Computed values

Within r2SCAN+rVV10, a MoP(10-10)/AgYTe₂(001) junction is found to have a shortest distance across the interface of 2.62 Å and a potential step due to the interface dipole of 0.86 eV. a WSi₂(001)/RbPrSe₂(10-14) junction was studied in r2SCAN+rVV10, where its shortest distance across the interface equals 2.47 Å and its potential step due to the interface dipole equals 1.40 eV. Within r2SCAN+rVV10, a ScS(100)/BeO(10-10) junction is found to have a shortest distance across the interface of 2.39 Å and a potential step due to the interface dipole of -0.04 eV. Within r2SCAN+rVV10, a NbB(010)/t-HfO₂(001) junction is found to have a shortest distance across the interface of 2.03 Å and a potential step due to the interface dipole of -0.33 eV. Within r2SCAN+rVV10, a MoSi₂(101)/tetragonal PbTiO₃(100) junction is found to have a shortest distance across the interface of 1.71 Å and a potential step due to the interface dipole of 1.38 eV. Within r2SCAN+rVV10, a TiSi(001)/CaMg₂As₂(0001) junction is found to have a shortest distance across the interface of 2.57 Å and a potential step due to the interface dipole of 0.82 eV. Within r2SCAN+rVV10, a Fe₃O₄(100)/monoclinic Ga₂O₃(100) junction is found to have a shortest distance across the interface of 1.98 Å and a potential step due to the interface dipole of -0.05 eV. Within r2SCAN+rVV10, R-3m Sb(0001) on F-43m SiGe(110) is found to have a shortest distance across the interface of 2.61 Å and a potential step due to the interface dipole of -0.38 eV.